r²SCAN run on Sc₃ZnO (110) surface (Pm3̄m), outermost layer 2 Sc, subsurface ScZnO finished: work function = 2.96 eV
r²SCAN run on LaIrIn₂ (001) surface (Cmcm), outermost layer In, subsurface LaIr finished: work function = 3.92 eV
r²SCAN run on NbPSe (010) surface (Immm), outermost layer P, subsurface Nb₂Se₂ finished: work function = 5.22 eV
r²SCAN run on CeCu2Ge2 (I4/mmm), (101) surface, ending in Ce over Cu finished: work function = 2.22 eV
r²SCAN run on La₃PdAl₃Ge₂ (101̄0) surface (P6̄2m), outermost layer La, subsurface Ge finished: work function = 2.46 eV
r²SCAN run on rock-salt HfN (Fm-3m), (111) surface, ending in N over Hf finished: work function = 6.13 eV; vs experiment: HfN (Fm-3m): work function 3.7 eV
r²SCAN run on AgCu₂MnSe₄ (101) surface (I4̄2m), outermost layer Se, subsurface Cu finished: work function = 5.79 eV
r²SCAN run on CeCr4Al8 (I4/mmm), (110) surface, ending in 2 Al over 2 Al and CeCr2 finished: work function = 4.50 eV
r²SCAN run on Cu₄Ti₇S₁₆ (0001) surface (R3m), outermost layer Cu, subsurface 4 S, 3 Ti, 4 S, Cu and Ti finished: work function = 5.83 eV
r²SCAN run on La₂NiRhZn₄ (001) surface (Amm2), outermost layer La, subsurface 2 Zn and Ni finished: work function = 2.59 eV
r²SCAN run on Gd₄MgRh (100) surface (F4̄3m), outermost layer 2 Mg, subsurface Gd and 4 Gd finished: work function = 3.39 eV
r²SCAN run on PdSbSe (110) surface (P2₁3), outermost layer Se, subsurface Pd₂SbSe finished: work function = 5.08 eV
r²SCAN run on SrZn₁₁ (101) surface (I4₁/amd), outermost layer 2 Zn, subsurface 2 Zn and 3 Zn finished: work function = 4.33 eV
r²SCAN run on ErPdSn (P-62m), (10-10) surface, ending in Sn over Pd finished: work function = 4.67 eV
r²SCAN run on LaAu₃Ge (111̄) surface (Cm), outermost layer Au, subsurface La finished: work function = 4.09 eV
r²SCAN run on SrAuZn2Al (Imm2), (112) surface, ending in Zn over SrZnAl finished: work function = 3.48 eV
r²SCAN run on PuNi₅ (101̄0) surface (P6/mmm), outermost layer Ni, subsurface 2 Ni finished: work function = 4.85 eV
r²SCAN run on Ta₅B₆ (131) surface (Cmmm), outermost layer B, subsurface TaB finished: work function = 4.37 eV
r²SCAN run on Th2Pd2In (P4/mbm), (201) surface, ending in Pd over Th finished: work function = 3.41 eV
r²SCAN run on Co8RhS8 (Fm-3m), (111) surface, ending in Co over 4 S finished: work function = 4.51 eV
r²SCAN run on LaPdSn₂ (010) surface (Cmcm), outermost layer Sn, subsurface La finished: work function = 4.58 eV
r²SCAN run on Ru₅Pt (101̄1) surface (P6̄2m), outermost layer a half-occupied layer of Ru, subsurface Ru, Ru and Pt finished: work function = 4.46 eV
r²SCAN run on Sc₆CN₂ (001) surface (C2/m), outermost layer Sc, subsurface N, Sc, Sc and C finished: work function = 3.20 eV
r²SCAN run on TbZn₃ (100) surface (Pnma), outermost layer TbZn, subsurface Zn finished: work function = 3.46 eV